r²SCAN ΔSCF predicts that a Ga atom (neighbours O at 1.81, 1.83 and 1.85 Å; H at 1.67 Å; nearest metal Ga at 2.83 Å; 1.67 Å from the defect) at an O vacancy holding two H (charge +2; as one H on metal and a hydroxyl; the missing O was bonded to 3 Ga; nearest metals Ga at 1.8 Å, Ga at 1.8 Å, Ga at 2.5 Å, Ga at 3.3 Å and Ga at 3.4 Å) in a-GaZnO (Ga:Zn = 5:1) (remark: not checked against measurements; a learned potential made the glass; without the cell's charged background, about 0.2 eV higher per unit of positive charge) has a ΔE_B(Ga 2p) with respect to the pristine-film Ga average of 0.77 eV.